Computed values

## bare (010) face of beta-Ga2O3, C atom (in C4H10Al; bonded to 3 H and C; 2.2 Å above the adsorbate-free surface's top heavy atom) of reacted AlEt3 (split into C4H10Al (on Ga and O) and C2H5 (on Ga)), coverage 0.73 per nm²
PBEsol ΔSCF on r²SCAN+rVV10 geometries results
remark: its lab check passed, but had no case like this; the surface is metastable, as it has a lower form; other products may be lower
C 1s core ionization energy (relative to the vacuum level of the surface with no adsorbate, calibrated using one experimental peak): 290.71 eV

## α-cristobalite SiO2(101) with 4.9 Si-H per nm², C atom (in C5H9O2; bonded to H, O and 2 C) of reacted acetylacetone (enol) (turned into C5H9O2 (with H from the slab, on Si)), coverage 0.61 per nm²
r²SCAN ΔSCF on r²SCAN+rVV10 geometries results
remark: its lab check passed, but had no case like this; other products may be lower
C 1s core ionization energy (relative to the vacuum level of the surface with no adsorbate, calibrated using one experimental peak): 291.97 eV

## clean TiN(100) surface, C atom (bonded to 2 H, C and Ru) of intact adsorbed RuCpEt(CO)2, coverage 0.86 per nm²
RPBE ΔSCF on r²SCAN+rVV10 geometries results
remark: its lab check passed, but had no case like this
binding energy of the C 1s photoemission line (zero at the Fermi level, calibrated using one measured line): 284.56 eV

## pristine (-111) facet of m-HfO2, C atom (bonded to 3 H and C; 2.1 Å above the adsorbate-free surface's top heavy atom; one of 2 alike) of intact adsorbed SiH3(NiPr2), coverage 0.76 per nm²
PBEsol ΔSCF on r²SCAN+rVV10 geometries results
remark: its lab check passed, but had no case like this; at best metastable, as a reacted form is lower
C 1s core ionization energy (relative to the vacuum level of the surface with no adsorbate, calibrated using one experimental peak): 289.95 eV